DFT results

amorphous SiO2 with an OH coverage of 4.1 nm⁻², etch step (*O)2SiF2 + HF(g) → (*O)SiF3 + *OH (HF breaking the Si-O back bond, with a neighbouring group of the surface as the proton's relay), at a site where one Si atom starts bonded to F at 1.58, F at 1.58, O at 1.59, O at 1.61 Å, 1.45 nm² cell
functional: RPBE//r2SCAN+rVV10
remark: not checked against measurements; one patch of a glass that a learned potential made; one site of one small amorphous model; the surface is metastable, as it has a lower form
energy of adsorption before the reaction step (negative if bound): -0.33 eV

Si(100)-(2×1), with one H on each dimer atom, etch step (*Ge)2(*GeH)SiH + HCl(g) → (*Ge)2SiHCl + *GeH2 (HCl breaking the Si-Ge dimer bond; Ge in place of three of the site's Si neighbours), 1.18 nm² cell
functional: r2SCAN+rVV10
remark: not checked against measurements
energy of adsorption before the reaction step (negative if bound): -0.13 eV
ΔE_rxn (separated reactants → product): -0.83 eV

H-covered Ge(001)-2×1, reaction GaCl3(g) + H* → GaCl2* + HCl(g) (exchange with a surface group; the two bonds swap partners) at a surface Ge atom, 2.56 nm² cell
functional: RPBE//r2SCAN+rVV10
remark: not checked against measurements
energy of adsorption before reaction, with negative values for bound states: 0.12 eV
reaction energy from separated reactants to separated products: 0.24 eV
E(adsorbed products) − E(separated reactants), before desorption: 0.38 eV
product desorption energy: -0.14 eV

2×1-reconstructed Si(001), otherwise H-terminated, reaction GeCl4(g) → GeCl3* + Cl* (dissociative adsorption) at the two atoms of one dimer (bare Ge and bare Ge), 2.36 nm² cell
functional: rev-vdW-DF2//r2SCAN+rVV10
remark: not checked against measurements
energy of adsorption before reaction, with negative values for bound states: -0.43 eV
reaction energy ΔE, separated reactants → product: -2.36 eV